- CuHg2GaSe4 [#82], (102) facet, a half-occupied layer of Se termination above Se and CuHg2GaSe2 and, on the other side, a half-occupied layer of Se termination above CuHg2GaSe2: r2SCAN+rVV10 surface energy γ̄ (mean of top and bottom surfaces) 0.52 J/m2, average isotropic surface stress (positive = tensile) 0.4 N/m
- TiV2C2 [#71], (001) facet, Ti termination above C and, on the other side, C termination above V: r²SCAN surface energy γ̄ (mean of top and bottom surfaces) 3.09 J/m2, average isotropic surface stress (positive = tensile) -0.3 N/m
- MnCo2 [Cmcm], (010) surface, ending in Co over Co and, on the other side, ending in Co over Mn: r²SCAN surface energy γ̄ (mean of top and bottom surfaces) 2.48 J/m2, average isotropic surface stress (positive = tensile) 0.9 N/m
- TbPt4In [#216], (110) facet, 2 Pt termination above TbPt2In and, on the other side, TbPt2In termination above 2 Pt: r²SCAN surface energy γ̄ (mean of top and bottom surfaces) 1.36 J/m2, average isotropic surface stress (positive = tensile) 1.2 N/m
- skutterudite BaPt4Ge12, (211) facet, Ge termination above Ge and BaPt2 and, on the other side, Ge termination above Ge and Ge: r²SCAN surface energy γ̄ (mean of top and bottom surfaces) 1.07 J/m2, average isotropic surface stress (positive = tensile) -0.5 N/m
- Sc4Pt5In [P4/mmm], (101) surface, ending in ScPt over PtIn and, on the other side, ending in ScPt over ScPt, ScPt and PtIn: r²SCAN surface energy γ̄ (mean of top and bottom surfaces) 1.74 J/m2, average isotropic surface stress (positive = tensile) 1.1 N/m
- CuAl2-type Ta2Ni [I4/mcm], (110) surface, ending in Ta over 2 Ni and, on the other side, ending in 2 Ta over Ta: r²SCAN surface energy γ̄ (mean of top and bottom surfaces) 2.96 J/m2, average isotropic surface stress (positive = tensile) 2.8 N/m
- Rh3In2S2 shandite, (10-11) facet, RhIn termination above S and, on the other side, S termination above Rh2In: r²SCAN surface energy γ̄ (mean of top and bottom surfaces) 1.22 J/m2, average isotropic surface stress (positive = tensile) 0.9 N/m
- NdCuGe2 [#63], (010) facet, Cu termination above 2 Ge and, on the other side, Nd termination above Ge: r²SCAN surface energy γ̄ (mean of top and bottom surfaces) 1.42 J/m2, average isotropic surface stress (positive = tensile) 0.9 N/m
- SmCuSi [#194], (0001) facet, CuSi termination above Sm and, on the other side, Sm termination above CuSi: r²SCAN surface energy γ̄ (mean of top and bottom surfaces) 1.77 J/m2, average isotropic surface stress (positive = tensile) 1.9 N/m
- Zr5AlSb3 [#193], (10-11) facet, Al termination above Zr and, on the other side, Zr termination above Sb: r²SCAN surface energy γ̄ (mean of top and bottom surfaces) 1.54 J/m2, average isotropic surface stress (positive = tensile) 1.8 N/m
- Au2MnAl [Fm-3m], (100) surface, ending in 2 Au over MnAl and, on the other side, ending in MnAl over 2 Au: r²SCAN surface energy γ̄ (mean of top and bottom surfaces) 1.39 J/m2, average isotropic surface stress (positive = tensile) 2.0 N/m